DFT results

When Ba2TiPbO6 (Fm-3m) is calculated with DFT (PBEsol) (remark: doubtful), the orientationally averaged effective hole mass (harmonic average) is 1.095 m_0. We ran PBE+D3 on C (Fd-3m) (-1% biaxial strain in the (001) plane) and found that its orientationally averaged effective hole mass (harmonic average) is 0.341 m_0, its strain energy is 4.170 meV per atom and its avg. in-plane stress (+ = tension) is -11.98 GPa. In the lab, unstrained C (diamond, Fd-3m) shows a hole mass of 0.75 m_e (300 K, density-of-states). We ran DFT (PBEsol) on Sc4InN5 (Immm, No. 71) (+2.4% [001] uniaxial strain, lateral dimensions fixed) and found that its orientationally averaged effective hole mass (harmonic average) is 0.456 m_0, its strain energy is 7.534 meV per atom and its applied uniaxial stress (σ > 0 for tension) is 8.869 GPa. When an isolated sheet of In8Te2Se5S (uniaxially strained in-plane by +3%, normal to a shortest lattice vector) is calculated with PBE+D3(BJ), the orientationally averaged effective hole mass (harmonic average) is 0.269 m_0. We ran DFT (PBE) on an isolated sheet of AgBiCl4 (remark: doubtful) and found that its orientationally averaged effective hole mass (harmonic average) is 1.401 m_0. We ran DFT (PBEsol) on cubic Rb2SnBr6 (+1% equibiaxial strain in (110)) (remark: doubtful) and found that its orientationally averaged effective hole mass (harmonic average) is 1.321 m_0. When AlB2N3 (Imm2, No. 44) is calculated with DFT (PBE) (remark: doubtful), the orientationally averaged effective hole mass (harmonic average) is 0.756 m_0. When W4Se5Te3 (P3m1, No. 156) (-3.6% equibiaxial strain in (0001)) is calculated with PBE+D3(BJ), the orientationally averaged effective hole mass (harmonic average) is 0.989 m_0, the strain energy is 38.89 meV per atom and the avg. in-plane stress (+ = tension) is -8.589 GPa. When HfZr2O6 (C2, No. 5) is calculated with TPSS (remark: doubtful), the orientationally averaged effective hole mass (harmonic average) is 2.181 m_0. We ran PBE+D3(BJ) on an isolated sheet of BiSbTe3 and found that its orientationally averaged effective hole mass (harmonic average) is 0.546 m_0. We ran rev-vdW-DF2 on BP (P-6m2, No. 187) (remark: doubtful) and found that its orientationally averaged effective hole mass (harmonic average) is 0.229 m_0. When Bi2Sb2Se3Te3 (R3m, No. 160) (under uniaxial strain of -1% in the [1-100] direction) is calculated with PBE+D3 (remark: doubtful: the gap is so narrow that the bands may be inverted), the orientationally averaged effective hole mass (harmonic average) is 0.210 m_0. When half-Heusler ZrCoBi (+3% equibiaxial strain in (110)) is calculated with DFT (PBE), the orientationally averaged effective hole mass (harmonic average) is 0.380 m_0, the strain energy is 21.83 meV per atom and the avg. in-plane stress (+ = tension) is 5.590 GPa. We ran DFT (LDA) on BaPbSn2O6 (P4/mmm) (remark: doubtful) and found that its orientationally averaged effective hole mass (harmonic average) is 1.402 m_0. We ran SCAN on LiGe2N3 (Cmc2_1, No. 36) (cell parameters taken from LiSi2N3) and found that its orientationally averaged effective hole mass (harmonic average) is 0.688 m_0. We ran DFT (PBEsol) on Zr3TiO8 (I-42m, No. 121) (+1% equibiaxial strain in (110)) and found that its orientationally averaged effective hole mass (harmonic average) is 1.633 m_0, its strain energy is 0.661 meV per atom and its avg. in-plane stress (+ = tension) is 1.200 GPa. We ran DFT (LDA) on ScYSi2O7 (C2, No. 5) and found that its orientationally averaged effective hole mass (harmonic average) is 2.304 m_0. When Ge4SnSiN8 (R3m, No. 160) (-0.5% equibiaxial strain in (0001)) is calculated with DFT (r2SCAN), the orientationally averaged effective hole mass (harmonic average) is 0.720 m_0, the strain energy is 0.980 meV per atom and the avg. in-plane stress (+ = tension) is -3.106 GPa. When Ga4TeSe2S (Cm, No. 8) (+2.4% equibiaxial strain in (001)) is calculated with DFT (LDA) (remark: doubtful: the gap is so narrow that the bands may be inverted), the orientationally averaged effective hole mass (harmonic average) is 0.259 m_0. We ran revPBE+D3(BJ) on Mg5ZnO6 (C2/m) (-0.75% biaxial strain in the (010) plane) (remark: doubtful) and found that its orientationally averaged effective hole mass (harmonic average) is 2.144 m_0. We ran DFT (PBEsol) on ScGaO3 (C2/m, No. 12) (under uniaxial strain of -2% in the [100] direction) (remark: doubtful) and found that its orientationally averaged effective hole mass (harmonic average) is 1.293 m_0. We ran DFT (LDA) on B4N3P (R-3m, No. 166) (+1.5% shear, axes [1-100] and [11-20]) (remark: doubtful) and found that its orientationally averaged effective hole mass (harmonic average) is 1.020 m_0. When Sr2SnTiO6 (Pmm2, No. 25) is calculated with mBJ (remark: doubtful), the orientationally averaged effective hole mass (harmonic average) is 1.323 m_0. When RbNaPb2Cl6 (P4/mmm, No. 123) (at 1.5 gigapascals) is calculated with PBE+D3, the orientationally averaged effective hole mass (harmonic average) is 0.202 m_0.